Calculated properties

at 0 K, r2SCAN+rVV10 run on SrSbSe2F (space group Pca2_1) finished: largest component of the clamped Pockels tensor = 35.90 pm/V, maximum clamped electro-optic figure of merit n³r = 1250.3 pm/V, maximum clamped electro-optic figure of merit n³r/ε (ε along the field) = 66.24 pm/V
r2SCAN with the coupling to phonons run on Ti3C2Se (space group P6_3/mmc) finished: electronic specific heat coefficient γ calculated with r2SCAN = 3.04 mJ/(mol K²)
AMSET without the carriers' screening of phonons (r2SCAN's bands fitted to HSE06's, with spin-orbit coupling) run on ordered Tl2SiTe2.5Se0.5 (space group P-1) finished: AMSET electron drift mobility at T = 600 K = 12 cm2/V·s, (S²σ)_max (n-type, T = 600 K, AMSET) = 7.1 μW/(cm K²), AMSET thermopower at n = 10¹⁹ cm⁻³ and T = 600 K = -402 μV K⁻¹, zT_max (n-type, 600 K, assumed κ_lat) = 0.37, μ_e (AMSET, 600 K, second-best axis) = 9 cm2/V·s, electron POP scattering rate at 600 K (undoped crystal) = 205.8 per ps
r²SCAN run on ScSbS3(001) (space group Pnma) finished: ionisation energy = 6.04 eV
HSE06 run on Mg3In2GaAs3Se3 (space group P3m1) finished: enthalpy of formation = -0.85 eV per atom
r²SCAN run on PON (phosphorus oxynitride) (space group R32) finished: volumetric mass density = 2.39 g/cm^3, energy relative to competing phases = 53 meV per atom, cohesive energy (E_coh) = 4.90 eV per atom
HSE06+D3 run on 1T-HfS2 (space group P-3m1) finished: calculated E_g (direct) = 2.67 eV, volumetric mass density = 6.32 g/cm^3, energy relative to competing phases = -80 meV per atom [expt.: density 6.03 g/cm³]
r²SCAN run on Ta3ReC2 (space group P4mm) finished: rigidity modulus = 162 GPa, elastic modulus = 411 GPa
a learned potential, Reuss's bound at 300 K, on a structure that the potential relaxed and DFT didn't run on RuPdAs6 (space group Pn-3) finished: MLFF Reuss bound on the bulk modulus at room temperature = 125.6 GPa
HSE06 run on Mn3NbO8 (space group P1) (remark: the magnetic order is undecided) finished: total magnetic moment per atom = 0.17 Bohr magnetons per atom
r2SCAN, from the optical spectrum run on Sc6ZrTe9 (space group P-31m), wavelength: 633, thickness: 10 finished: ω_p,intra = 2.98 eV
r2SCAN+rVV10 run on Mg3HgSb8 (space group C222) finished: enthalpy of formation = -0.15 eV per atom